r2SCAN meta-GGA run on Na3GdB2O6 (P21/c) finished: saturation magnetisation μ_0M_s = 0.57 T
r2SCAN meta-GGA run on NbMn4P2 (P42/mnm) finished: elastic shear modulus = 92.0 GPa, Young's modulus = 230 GPa, Poisson coefficient = 0.25, crystal density = 7.16 g cm⁻³, bulk modulus B = 153 GPa, universal anisotropy index A^U = 0.41
r2SCAN+rVV10 run on Pb2Bi2Te5 (P-3m1) finished: average partial charge on lead by Bader partitioning = 0.57 e, average partial charge on bismuth by Bader partitioning = 0.74 e, average partial charge on tellurium by Bader partitioning = -0.52 e
r2SCAN+rVV10 run on C12H16Cu3N16O2 (C2/m) finished: largest on-site spin moment (sphere-integrated) = 0.63 Bohr magnetons
r2SCAN meta-GGA run on Pd2GdO4 (I41/a) (remark: metallic, and in good metals electrons carry most of the heat) finished: K/G = 2.81, longitudinal wave velocity = 5.44 km s⁻¹, shear sound velocity = 2.67 km s⁻¹, average sound velocity = 3.00 km s⁻¹, Debye temperature (Θ_D) = 389 K, minimum lattice thermal conductivity = 1.1 W/mK
r2SCAN meta-GGA run on Ti2Rh3Ga (P-3m1) finished: volume-normalised absorption cross-section of a small spherical particle in water over 400–700 nm = 8.9 μm²/μm³, volume-normalised absorption cross-section of a small spherical particle in water over 700–1350 nm = 5.6 μm²/μm³
r2SCAN+U+rVV10 run on Cu2PbNaCl6 (P1) finished: density of states at the Fermi energy including spin-orbit interaction = 0.13 per eV per atom
r2SCAN meta-GGA run on LaNi3Ir2 (P6/mmm) finished: formation energy per atom = -0.40 eV per atom
r2SCAN+rVV10 run on Cs3SnS3 (C2/c) finished: occupied S 3p band center relative to the valence band maximum = -1.38 eV
r2SCAN meta-GGA run on KSnSO4F (P-1) finished: average Bader volume of K = 19.6 Å^3, average Bader volume of Sn = 24.4 Å^3, average Bader volume of S = 3.6 Å^3, average Bader volume of O = 17.1 Å^3, average Bader volume of F = 15.9 Å^3
r2SCAN meta-GGA run on SnHf4GeN2 (P-6m2) finished: formation energy per atom = -1.14 eV per atom
r2SCAN meta-GGA run on In2Ni6C (Fm-3m) finished: lightness in the CIE L*a*b* color space = 75, CIE a* = -2, CIELAB yellow-blue coordinate b* = 11, chroma C* = 11
r2SCAN shifted to the HSE06 gap run on Tc2ZnSr6O12 (C2/m) finished: direct absorption onset at α = 10 μm⁻¹ = 1.70 eV, ideal solar conversion efficiency of a 0.5 micron thick PV cell without phonon-assisted absorption = 25.2 %
r2SCAN+rVV10 run on MgBaSiSe4 (P21/m) finished: effective mass of holes in the b direction = 0.36 m_e, hole effective mass at 7° from the normal to the bc plane = 3.7 m_e, m_h* (7° from c) = 5.7 m_e
HSE06 hybrid DFT run on Ni2GeB2O6 (R-3) finished: calculated energy gap = 3.99 eV
r2SCAN meta-GGA run on BaVO6I (P1) finished: m_h at 7° to [100] = 2.0 m_e, effective mass of holes at 8° to the ac-plane normal = 5.6 m_e